* tetragonal Nb4Rh (space group I4/m, no. 87): SevenNet-l3i5 (machine-learned potential) mean atomic volume 18 Å³/atom